Calculated properties

PbTi₂SnO₆ (space group P4/mmm)
functional: DFT (PBE)
hole mass (harmonic mean over directions): 0.417 m_e

gamma-TaNO
functional: DFT (PBEsol)
remark: doubtful
hole mass (harmonic mean over directions): 1.058 m_e

Ta₃VO₁₀ (space group Pm)
functional: DFT-LDA
hole mass (harmonic mean over directions): 2.340 m_e

Ag₄ClI₃ (space group P3m1), +1% [112̄0] uniaxial strain
functional: DFT-LDA
hole mass (harmonic mean over directions): 0.542 m_e
energy relative to the unstrained cell: 0.186 meV/atom
uniaxial stress, positive in tension: 0.219 GPa